[optB86b-vdW on r²SCAN geometries] RuSi (Pm-3m), Pt diffusion via vacancies, substitutional on the Si site, paired with V_Si (remark: the same calculation in r2SCAN missed its lab check; an upper bound): activation energy of diffusion at a fixed vacancy concentration = 2.41 eV
[r²SCAN] interstitial B at the Σ9 (221)[1-10] symmetric tilt grain boundary in CsCl-type RuAl, one solute atom per 0.80 nm² (remark: not checked against measurements; the fracture surfaces are metastable): Rice-Wang change in the work of separation per solute atom (negative if embrittling) (solute at its most stable site on either fracture surface) = 0.02 eV, change in the work of separation per area (solute at its most stable site on either fracture surface) = 0.00 J/m², free-surface segregation energy from an interstitial site in bulk RuAl (negative if bound) (solute at its most stable site on either fracture surface) = -1.76 eV
[ωB97M-V/SMD//B3LYP-D4] the aqueous cleavage of the Si-N bond of SiF3-NHSi(CH3)3 (a cluster model of SiCN) by H3PO4, 3 further explicit waters, etchant at 1 mol/L, associative path (remark: this method missed its lab check; no saddle was found, so a constrained structure stands in for it): electronic energy of the fifth transition state relative to the separated reactants (Si-N breaks) = -45.9 kJ/mol
[r²SCAN+rVV10] planar-constrained hexagonal h-ZnO with 4.17% of the cations replaced by Li and 4.17% by Y, 0 GPa, Zn₄₄Li₂Y₂O₄₈ quasirandom supercell, single configuration (remark: not checked against measurements): lattice constant a = 3.430 Å, lattice constant c = 4.471 Å
[binary-encounter-Bethe (BEB) theory on G0W0 levels//ωB97X-D3(BJ)] gaseous TeMePh, name: methyl(phenyl)tellurium (remark: not checked against measurements): electron energy at the peak of the ionization cross section = 65 eV
[r²SCAN] one fluorine atom introduced into the amorphous Cu₅₀Ta₅₀ structure, most stable position in a single cell, tantalum neighbors at 2.14, 2.15, 2.23 and 2.26 Å (remark: a learned potential made the glass): vibrational frequency of F in the fixed host (lowest of three modes) = 244 cm⁻¹, vibrational frequency of F in the fixed host (middle of three modes) = 295 cm⁻¹, vibrational frequency of F in the fixed host (highest of three modes) = 444 cm⁻¹
[r²SCAN] one chlorine atom introduced into the amorphous Ru₇₂B₂₈ structure, in one cell, at the highest saddle of the easiest endless path, with nearby atoms B 1.82, Ru 2.24, Ru 2.25, Ru 2.30, Ru 2.51, Ru 2.76, Ru 2.79, Ru 2.87 Å away (remark: a learned potential made the glass): Bader charge of Cl = -0.80 e, rough partial volume of Cl = 15.4 Å³, largest displacement of a host atom (one of B) = 1.15 Å
[DD-PBE0 on HSE06 geometries] monoclinic ZrO2 (P21/c), Sc on Zr's site, charge +1, spin 1, about C1 symmetry, nucleus: Zr with 7 O at 2.06 to 2.25 Å, 2.19 Å from the atom with the most spin (remark: a lower, rearranged state exists): quadrupole coupling eQVzz/h of ⁹¹Zr = -25.5 MHz, net spin on the atom (in its Voronoi cell) = -0.012 electrons